Computed values

Crystal	Symmetry	Case	Method	Result
PdAl3	Pnma	point defect Ge_Al (9-fold site), on 1 of 24 sublattice sites	SOGGA11	D(E) averaged from about 0.4 eV below to about 0.4 eV above E_F 0.260 states/eV per atom
TaMo2	P4/mmm	-	r2SCAN+rVV10	D(E) averaged from about 0.4 eV below to about 0.4 eV above E_F 0.500 states/eV per atom
SrMg4Zn	Pmma	point defect Mg_Sr^0, 48-site supercell	DFT (LDA)	D(E) averaged from about 0.4 eV below to about 0.4 eV above E_F 0.489 states/eV per atom
Hf4Bi2AsP	P-3m1	neutral Hf vacancy (next to 3 P), 32-atom cell	DFT-r2SCAN	D(E) averaged from about 0.4 eV below to about 0.4 eV above E_F 0.422 states/eV per atom
Sr8Mg	I4/mmm	-	rev-vdW-DF2	D(E) averaged from about 0.4 eV below to about 0.4 eV above E_F 1.264 states/eV per atom
TiHfCN	P4mm	vanadium dopant on a Ti site (next to 5 C and 1 N), on 1 of 12 sublattice sites	r2SCAN+SOC	D(E) averaged from about 0.4 eV below to about 0.4 eV above E_F 0.292 states/eV per atom
MnPdCu4	F-43m	point defect Re_Mn, on 1 of 4 sublattice sites	v2-sregTM	D(E) averaged from about 0.4 eV below to about 0.4 eV above E_F 0.488 states/eV per atom; spin polarization near E_F -15.57 %; net magnetic moment of the simulation cell (spin only) 13.15 Bohr magnetons; maximum local spin moment 3.952 Bohr magnetons
Ca2Ni3ZnSi4	C222	point defect Pd_Ni (4-fold site), on 1 of 9 sublattice sites	DFT-HSE06	D(E) averaged from about 0.4 eV below to about 0.4 eV above E_F 0.323 states/eV per atom
PtNiAl3	P3m1	point defect Co_Pt (site 2 of 3), on 1 of 12 sublattice sites	BEEF-vdW	D(E) averaged from about 0.4 eV below to about 0.4 eV above E_F 0.260 states/eV per atom
MgLaAgIn	F-43m	point defect Pb_In, on 1 of 8 sublattice sites	DFT-HSE06	D(E) averaged from about 0.4 eV below to about 0.4 eV above E_F 0.349 states/eV per atom
Rh2ZnB	P21/m	point defect Vac_Zn^0, 32-site supercell	DFT-HSE06	D(E) averaged from about 0.4 eV below to about 0.4 eV above E_F 0.284 states/eV per atom
BaYB12	P4/mmm	point defect Vac_B^0 (site 1 of 3), 28-site supercell	DFT-HSE06	D(E) averaged from about 0.4 eV below to about 0.4 eV above E_F 0.157 states/eV per atom